Calculations on MnHCO3 [P2_1/c] with r2SCAN+U+rVV10 yield a shortest H–O bond length of 0.97 angstrom, a shortest C–O bond length of 1.25 angstrom and a shortest Mn–O bond length of 2.09 angstrom.
With r2SCAN, we obtain for GaIn5Rh6 [Cmmm] a shortest Rh–Ga bond length of 2.67 angstrom and a shortest Rh–In bond length of 2.71 angstrom.
With r2SCAN, we obtain for AgAsRu [P4/nmm] a shortest Ru–As bond length of 2.44 angstrom and a shortest Ag–As bond length of 2.58 angstrom.
Calculations on Li2S4SrTi [I-42m] with r2SCAN yield a shortest Ti–S bond length of 2.27 angstrom, a shortest Li–S bond length of 2.48 angstrom and a shortest Sr–S bond length of 3.09 angstrom.
With r2SCAN+rVV10, we obtain for C10H22N4O8 [P1] a shortest H–O bond length of 0.97 angstrom, a shortest H–N bond length of 1.01 angstrom, a shortest C–H bond length of 1.09 angstrom, a shortest C–O bond length of 1.23 angstrom and a shortest C–N bond length of 1.33 angstrom.
Calculations on AgAl3La3Sn2 [P-62m] with r2SCAN yield a shortest Ag–Al bond length of 2.84 angstrom, a shortest La–Ag bond length of 3.05 angstrom and a shortest Al–Sn bond length of 3.06 angstrom.
Calculations on AgLiTe3Th [Cmcm] with r2SCAN+rVV10 yield a shortest Ag–Te bond length of 2.77 angstrom, a shortest Th–Te bond length of 3.13 angstrom and a shortest Li–Te bond length of 3.14 angstrom.
With r2SCAN+rVV10, we obtain for C24H35I2NO5 [P1] a shortest H–I bond length of 2.53 angstrom.